Calculated properties

rhombohedral TiSi3C4 in R3m, at p = 8 GPa; r2SCAN; computed bandgap energy 1.39 eV
theta-Al2O3 in C2/m; PBEsol; computed bandgap energy 4.54 eV [expt.: band gap = 7.4 eV (θ)]
PdPtGe2 in Pmn21; PBEsol; longitudinal wave velocity of the polycrystalline aggregate 4.498 km/s; shear sound speed (polycrystalline) 2.263 km/s; ΘD (elastic) 299.8 K
rhombohedral ordered Sc0.25In0.25Ga0.5N in R-3m; sX-LDA; computed direct band gap 2.718 eV
rhombohedral LiCuHfBr6 in R3; PBEsol+U+D3(BJ); average high-frequency dielectric constant 3.967; directionally averaged long-wavelength refractive index 1.992; optical anisotropy Δn (ne − no) -0.211
monoclinic BiGaO3 in Cm; r2SCAN+D3(BJ)-ATM; lowest Γ-point phonon frequency excluding acoustic modes (imaginary reported as negative) 85.45 cm⁻¹; average high-frequency dielectric constant 5.118; directionally averaged long-wavelength refractive index 2.262
rhombohedral ordered Mg0.4Hg0.6S0.8Se0.2 in R3m; r2SCAN; lowest Γ-point phonon frequency excluding acoustic modes (imaginary reported as negative) 18.23 cm⁻¹
SiBiSe3 in P-31m; DSH; computed bandgap energy 1.26 eV
trigonal Fe2Ga2S5 in P-3m1; optB86b-vdW (remark: not the ground state); electronic DOS in a window of about ±0.2 eV centered on the Fermi energy 0.867 states/eV per atom; electron spin polarization in an energy window around EF -64.87 %; largest atomic spin magnetic moment 3.231 Bohr magnetons
rhombohedral Sc2SbAsO6 in R3m, +0.8% (10-10) biaxial strain; HSE06 (remark: without LO-TO splitting); maximum zone-center phonon frequency (no LO-TO splitting) 767 cm⁻¹
cubic ZrAu2Ga in Fm-3m; HISS+SOC (remark: doubtful); average electron speed at the Fermi level 9.091 10⁵ m/s
CdPtH6 in R-3; HSE06 (remark: without LO-TO splitting); maximum zone-center phonon frequency (no LO-TO splitting) 2205 cm⁻¹
trigonal BaTiTa2O8 in P-3m1, at the lattice parameters of BaTiV2O8; r2SCAN; lowest Γ-point phonon frequency excluding acoustic modes (imaginary reported as negative) -133.1 cm⁻¹
orthorhombic PbSnS2 in Amm2; HSE06; computed direct band gap 1.333 eV
tetragonal Al2SbBi in P-4m2; r2SCAN; unit cell dimension a 4.431 Å; unit-cell edge length c 6.273 Å; ρ 5.188 g/cm^3; mean nearest-neighbour (NN) spacing 2.702 Å; Al–neighbour distance averaged over the 4 closest atoms 2.714 Å
cubic MgAl3O in Pm-3m; r2SCAN; ΔEf -0.23 eV/atom
trigonal PtAuIn2 in P-3m1; PBEsol; resistivity ρ at 300 K 7.1 μΩ·cm
Ag2InBSe4 in I-4; PET-OMAD-S (machine-learned potential); mean atomic volume 22.8 A^3/atom
hexagonal SnTe in P6_3/mmc; PET-OMat-S (machine-learned potential); highest zone-center phonon frequency of the computed cell 125.8 cm⁻¹
rhombohedral Ca2Ag3Sn in R-3m; vdW-DF3-opt1; electronic DOS in a window of about ±0.2 eV centered on the Fermi energy 0.497 states/eV per atom
Ag2MgSnS3Se in Cm; vdW-DF3-opt1; ΔEf -0.58 eV/atom
CaCuSn in P4/nmm; r2SCAN+SOC; mean atomic volume 23.2 A^3/atom
orthorhombic PbSi4C in Imm2; r2SCAN+SOC; mean atomic volume 19.2 A^3/atom
trigonal GaAl2N2P in P3m1, -1.5% [11-20] uniaxial strain; PBEsol; mean atomic volume 13.5 A^3/atom